Within r²SCAN, tetragonal Y2VAsO8 in I-4m2, #119 is found to have a bulk modulus of 141 GPa.

tetragonal Na2ZnSnS4 in I-42m, #121 was studied in GGA-PBEsol, where its bulk modulus equals 41 GPa.

CaPd2Au4 in I4/mmm was studied in PET-MAD-S 1.6 (machine-learned potential), where its bulk modulus equals 110 GPa.

CrNbCN in R3m was studied in GGA-PBEsol, where its bulk modulus equals 276 GPa.

monoclinic HfSbS4 in C2/m, #12 was studied in rVV10, where its bulk modulus equals 36 GPa.

Within MACE-MPA-0 (machine-learned potential), PtPdNi2Si2Ge2 in Pm is found to have a bulk modulus of 140 GPa.

Within rigid-ion Morse (force field), monoclinic Sr4SiGeO8 in Pc, #7 is found to have a bulk modulus of 71 GPa.

triclinic ZnGa2SeTe3 in P1, #1 was studied in GGA-PBEsol, where its bulk modulus equals 36 GPa.

Within PET-OMat-S (machine-learned potential), rhombohedral La7YGe3Se5 in R3m, #160 is found to have a bulk modulus of 61 GPa.

L12 Pt3Al was studied in MACE-MPA-0 (machine-learned potential), where its bulk modulus equals 234 GPa.

Within GGA-PBEsol, tetragonal ordered Ta0.75Nb0.25Sn2 in P422, #89 is found to have a bulk modulus of 112 GPa.

Within GGA-PBEsol, tetragonal EuFe2Si2 in I4/mmm, #139 (remark: doubtful) is found to have a bulk modulus of 117 GPa.

Na2LiNb3Rh3In3 in Imm2 was studied in r²SCAN, where its bulk modulus equals 136 GPa.

monoclinic Ga5P2As2Sb in C2, #5 was studied in MACE-MPA-0+D3(BJ) (machine-learned potential), where its bulk modulus equals 75 GPa.

Within PET-OMat-S (machine-learned potential), BaAu2SnS4 in I222 is found to have a bulk modulus of 25 GPa.

Within GGA-PBEsol, tetragonal Y2HfGa2 in P4/mbm, #127 is found to have a bulk modulus of 84 GPa.